* SrAu2P in #119: r2SCAN near-Fermi-level density of states (DOS, window half-width ≈ 0.2 eV) 0.461 states/eV per atom, mean Fermi velocity ⟨vF⟩ 4.129 10⁵ m/s, direction-averaged Drude plasma frequency 3.321 eV, unscreened plasma energy in the basal plane 2.812 eV, bare c-axis plasma frequency ωp,c 4.156 eV, mean ρ0 × λ over crystal directions 20.45 10⁻¹⁶ Ω m²
* Ag2SnGeTe4 in Fmm2: PBEsol+D3(BJ) near-Fermi-level density of states (DOS, window half-width ≈ 0.2 eV) 0.115 states/eV per atom
* Ta2N in P-31m: r2SCAN near-Fermi-level density of states (DOS, window half-width ≈ 0.2 eV) 0.309 states/eV per atom
* Pt2Pd3 in #139, (110)-plane biaxial strain: +1%: r²SCAN-L near-Fermi-level density of states (DOS, window half-width ≈ 0.2 eV) 2.019 states/eV per atom, E_strained − E_unstrained 1.304 meV per atom, direction-averaged in-plane stress σip (positive for tension) 1.342 GPa
* OsO2 (osmium dioxide) in #136, sheared by +5.4% between the [110] and [001] axes: r²SCAN+SOC near-Fermi-level density of states (DOS, window half-width ≈ 0.2 eV) 0.397 states/eV per atom, E_strained − E_unstrained 10.82 meV per atom, shear stress τ 6.012 GPa
* Rh2Al3 in I4/mmm: PBEsol near-Fermi-level density of states (DOS, window half-width ≈ 0.2 eV) 0.558 states/eV per atom, direction-averaged Drude plasma frequency 4.287 eV, unscreened plasma energy in the basal plane 4.944 eV, bare c-axis plasma frequency ωp,c 2.502 eV, mean ρ0 × λ over crystal directions 11.08 10⁻¹⁶ Ω m², ρλ perpendicular to the c-axis 8.373 10⁻¹⁶ Ω m²
* CuPd5As in #123: optB88-vdW near-Fermi-level density of states (DOS, window half-width ≈ 0.2 eV) 0.534 states/eV per atom
* ordered Hf0.5Ti1.5Cu in #99: HSE06 near-Fermi-level density of states (DOS, window half-width ≈ 0.2 eV) 0.353 states/eV per atom
* Sc3NiAl3Si2 in P-62m: rSCAN near-Fermi-level density of states (DOS, window half-width ≈ 0.2 eV) 0.414 states/eV per atom
* NbPd2Cu in #123: MGGAC near-Fermi-level density of states (DOS, window half-width ≈ 0.2 eV) 1.775 states/eV per atom, mean Fermi velocity ⟨vF⟩ 2.098 10⁵ m/s
* CrMn2Si in #225, in the WMn2Si lattice: PBEsol+SOC (remark: doubtful) near-Fermi-level density of states (DOS, window half-width ≈ 0.2 eV) 1.084 states/eV per atom, maximum atom-resolved spin moment 0.921 μ_B, max. abs. orbital moment on a single atom 0.013 μ_B
* BaAl2Ga2 in #139: LDA near-Fermi-level density of states (DOS, window half-width ≈ 0.2 eV) 0.249 states/eV per atom
* ZrNbCu2Si4 in #99: r²SCAN+SOC near-Fermi-level density of states (DOS, window half-width ≈ 0.2 eV) 0.186 states/eV per atom
* Cu2ZnPbSe4 in I-4: optB88-vdW near-Fermi-level density of states (DOS, window half-width ≈ 0.2 eV) 0.309 states/eV per atom
* Au3ZnGa2 in P4/mmm, on the lattice of Ir3ZnGa2: HSE06 near-Fermi-level density of states (DOS, window half-width ≈ 0.2 eV) 0.167 states/eV per atom
* Sc2Ti3N4 in P-3m1: optB88-vdW (remark: doubtful) near-Fermi-level density of states (DOS, window half-width ≈ 0.2 eV) 0.445 states/eV per atom
* ordered W0.5Mo0.5Ru in #47, in the WMoPt2 lattice: PBEsol near-Fermi-level density of states (DOS, window half-width ≈ 0.2 eV) 1.218 states/eV per atom, mean Fermi velocity ⟨vF⟩ 4.334 10⁵ m/s
* MoPd4 in #87, biaxially strained by +3% in the (001) plane, cell otherwise fixed: LDA (VWN) near-Fermi-level density of states (DOS, window half-width ≈ 0.2 eV) 0.872 states/eV per atom
* Cs2NaCdF6 in #225, (001)-plane biaxial strain: +2.4%: PBEsol near-Fermi-level density of states (DOS, window half-width ≈ 0.2 eV) 0.866 states/eV per atom, E_strained − E_unstrained 3.923 meV per atom, direction-averaged in-plane stress σip (positive for tension) 1.416 GPa
* Y3Co2Zn in #123: r²SCAN+rVV10 near-Fermi-level density of states (DOS, window half-width ≈ 0.2 eV) 0.640 states/eV per atom, near-EF spin polarization 10.87 %, maximum atom-resolved spin moment 1.393 μ_B
* CrGa2S4 in #164: r²SCAN+rVV10+SOC near-Fermi-level density of states (DOS, window half-width ≈ 0.2 eV) 0.503 states/eV per atom, maximum atom-resolved spin moment 3.628 μ_B, max. abs. orbital moment on a single atom 0.017 μ_B
* Nb3V2Cr in #65: vdW-DF3-opt2 near-Fermi-level density of states (DOS, window half-width ≈ 0.2 eV) 1.438 states/eV per atom
* L12 TiIr3: TPSS near-Fermi-level density of states (DOS, window half-width ≈ 0.2 eV) 0.683 states/eV per atom, mean Fermi velocity ⟨vF⟩ 4.734 10⁵ m/s
* ordered Au2Sn0.5Si0.5Bi2 in #6, (001)-plane biaxial strain: +1.5%: PBEsol near-Fermi-level density of states (DOS, window half-width ≈ 0.2 eV) 0.478 states/eV per atom, direction-averaged in-plane stress σip (positive for tension) 0.766 GPa